monoclinic ZrO2, Be(Zr), charge -1, spin 1/2, about C1 symmetry, nucleus: Zr with 7 O at 2.03 to 2.29 Å, 4.25 Å from the atom with the most spin by PBEsol on HSE06 geometries (remark: this charge is never the stable one; the isotropic part lacks core polarization) → ⁹¹Zr anisotropic hyperfine coupling constant b (A∥ = a + 2b) -6.63 MHz
ordered Hf0.5Zr0.5O2 (space group Pc), (F(O) + Sc(Hf)) complex, polar orthorhombic phase, Hf and Zr in alternate (001) planes, charge +1, spin 1/2, on the O site with 2 Hf and 1 Zr at a mean 2.11 Å, about C1 symmetry, nucleus: Zr with 7 O at 2.09 to 2.24 Å, 2.16 Å from the atom with the most spin by PBEsol on HSE06 geometries (remark: a lower, rearranged state exists; the isotropic part lacks core polarization) → ⁹¹Zr anisotropic hyperfine coupling constant b (A∥ = a + 2b) 0.37 MHz
ZrSiO4 (space group I41/amd), Al(Si), charge 0, spin 1/2, about Cs symmetry, nucleus: Zr with 8 O at 2.07 to 2.30 Å, 2.22 Å from the atom with the most spin by HSE06 (remark: a lower, rearranged state exists; the isotropic part lacks core polarization) → ⁹¹Zr anisotropic hyperfine coupling constant b (A∥ = a + 2b) 0.61 MHz